Simulation summary

Within r2SCAN, BaPbHfNbO6 (P42/mmc) is found to have an energy relative to the F-43m ordering of 2.457 meV atom⁻¹.
Within MS-B86bl, AlCoNbNi (P42/mmc) (remark: doubtful: it includes the strain energy of another functional's geometry) is found to have an energy relative to the F-43m ordering of -26.17 meV atom⁻¹.
CoInMgZr (P42/mmc) was studied in r2SCAN (remark: doubtful: it includes the strain energy of another functional's geometry), where its energy relative to the F-43m ordering equals 127.1 meV atom⁻¹.
Within PET-OMat-S (machine-learned potential), AlLiPdZr (P4/nmm) is found to have an energy relative to the F-43m ordering of 170.8 meV atom⁻¹.
Within r2SCAN, LuNaRhSb (P-42m) is found to have an energy relative to the F-43m ordering of 150.3 meV atom⁻¹.
Within PET-OMat-S (machine-learned potential), NiReSn (P4/nmm) is found to have an energy relative to the F-43m ordering of -66.87 meV atom⁻¹.
MnRhCoAl (P-42m) was studied in HSE06 (remark: doubtful: it includes the strain energy of another functional's geometry), where its energy relative to the F-43m ordering equals 16.79 meV atom⁻¹.
Within HSE06, CaH6IrNa (P4/nmm) is found to have an energy relative to the F-43m ordering of 6.736 meV atom⁻¹.
Within rev-vdW-DF2, LiMgPdSn (P4222) (remark: doubtful: it includes the strain energy of another functional's geometry) is found to have an energy relative to the F-43m ordering of 52.12 meV atom⁻¹.
YScZnIn (P42/mmc) was studied in r²SCAN+SOC (remark: doubtful: it includes the strain energy of another functional's geometry), where its energy relative to the F-43m ordering equals 18.54 meV atom⁻¹.
Within AM05, KNaMnH6 (P42/mmc) (remark: doubtful: it includes the strain energy of another functional's geometry) is found to have an energy relative to the F-43m ordering of 1.166 meV atom⁻¹.
BRu6ScTi (P42/mmc) was studied in LAK (remark: doubtful: it includes the strain energy of another functional's geometry), where its energy relative to the F-43m ordering equals -15.23 meV atom⁻¹.
CsHgRbTe (P4/nmm) was studied in HSE06, where its energy relative to the F-43m ordering equals -8.508 meV atom⁻¹.